| compound | system | theory | remark | highest filled level relative to the polar Pca21 film's (aligned at the anions) [eV] | lowest empty level relative to the polar Pca21 film's (aligned at the anions) [eV] |
|---|---|---|---|---|---|
| tetragonal-phase HfO2 with space group P42/nmc | εxx = εyy = -2% referred to the polar phase's (101) plane, this phase's own lowest-energy orientation | HSE06 on r2SCAN+rVV10 geometries | not checked against measurements | -0.07 | 0.13 |
| Al-doped m-Hf0.5Zr0.5O2 (P21/c), 6.25 cat% Al, with 1.56% compensating O vacancies | +2% biaxial strain relative to the polar phase's (111) plane, lowest-energy orientation for this phase, one Hf15Zr15Al2O63 SQS cell | HSE06 on r2SCAN+rVV10 geometries | not checked against measurements | -0.10 | 0.25 |